{"formula": "Ga2TeSe", "case": "sheet", "xc": "DFT (r2SCAN)", "remark": "doubtful", "ionization energy [eV]": 5.80}
{"formula": "Na2ZrWCl6", "sg": "P-3m1, trigonal", "xc": "DFT-PBE", "m_h* (harmonic average over directions) [m₀]": 0.250}
{"formula": "MgHgCu3S5", "sg": "R3m, rhombohedral", "xc": "DFT-PBEsol", "E_f [eV per atom]": -0.38}
{"formula": "InScN2", "sg": "P3m1", "case": "+2% uniaxial strain along [1-100]", "xc": "PBE0", "computed band gap [eV]": 3.11}